Simulation summary

PET-OMAD-S (machine-learned potential) predicts that ZrGaSn2 (space group I4/mmm) (remark: without LO-TO splitting) has a highest zone-center phonon of 176 cm⁻¹.